Calculated properties

C4H7I2NSe2 (Cc)
functional: r2SCAN
lowest ω_opt(Γ) (< 0 if imaginary): 26.64 cm⁻¹
ε_∞ (isotropic average): 3.904
long-wavelength refractive index n_∞ averaged over polarisation directions: 1.976

Nb5Zr4 (P-3m1)
functional: PBEsol
lowest ω_opt(Γ) (< 0 if imaginary): 55.94 cm⁻¹

Cd2Hg3S2Te3 (Imm2)
functional: PET-OMat-S (machine-learned potential)
lowest ω_opt(Γ) (< 0 if imaginary): -61.98 cm⁻¹

Ba2Cd4Si3GeO14 (Pm)
functional: MACE-MPA-0 (machine-learned potential)
lowest ω_opt(Γ) (< 0 if imaginary): 45.45 cm⁻¹